Simulation summary

LaY2GaC (P4/mmm)
functional: r2SCAN
field gradient Vzz (Ga): 2.41 ×10²¹ V/m²
field gradient's asymmetry (Ga): 0.00
quadrupole coupling size (Ga): 9.97 MHz
highest NQR line (Ga): 4.99 MHz
field gradient Vzz (C): -0.18 ×10²¹ V/m²
field gradient's asymmetry (C): 0.00

Sn3AlV12 (Pmmm, #47)
functional: r2SCAN
field gradient Vzz (Al): -0.63 ×10²¹ V/m²
field gradient's asymmetry (Al): 0.85
quadrupole coupling size (Al): 2.25 MHz
highest NQR line (Al): 0.609 MHz